Computed values

Q: What does PBEsol give for WMoC (#160)?
A: The density of electronic states g(E) within roughly 0.2 eV on either side of the Fermi level is 0.491 states/eV per atom and the avg. Fermi velocity vF is 5.804 10⁵ m/s.

Task: estimate the PBE result for rocksalt cadmium telluride (#225).
Answer: density of electronic states g(E) within roughly 0.2 eV on either side of the Fermi level 0.420 states/eV per atom and avg. Fermi velocity vF 5.742 10⁵ m/s

Task: estimate the PBEsol result for LaAuGe (#186) (uniaxial [0001] strain of +1.6%, laterally clamped) (remark: doubtful).
Answer: density of electronic states g(E) within roughly 0.2 eV on either side of the Fermi level 0.215 states/eV per atom

Task: estimate the LDA (VWN)+SOC result for Au (Fm-3m).
Answer: density of electronic states g(E) within roughly 0.2 eV on either side of the Fermi level 0.295 states/eV per atom and avg. Fermi velocity vF 12.83 10⁵ m/s

Task: estimate the LAK result for B11 TiCu.
Answer: density of electronic states g(E) within roughly 0.2 eV on either side of the Fermi level 0.530 states/eV per atom and avg. Fermi velocity vF 3.937 10⁵ m/s

Q: What does SCAN give for A15 Nb3Ga (at the lattice parameters of Nb3Sb)?
A: The density of electronic states g(E) within roughly 0.2 eV on either side of the Fermi level is 1.485 states/eV per atom.

Task: estimate the r2SCAN result for TiWN (#129).
Answer: density of electronic states g(E) within roughly 0.2 eV on either side of the Fermi level 0.828 states/eV per atom

Task: estimate the PBE result for bct indium ([001]–[100] shear strain: +3%).
Answer: density of electronic states g(E) within roughly 0.2 eV on either side of the Fermi level 0.439 states/eV per atom, avg. Fermi velocity vF 15.09 10⁵ m/s, E_strain 0.534 meV atom⁻¹ and stress in shear 0.190 GPa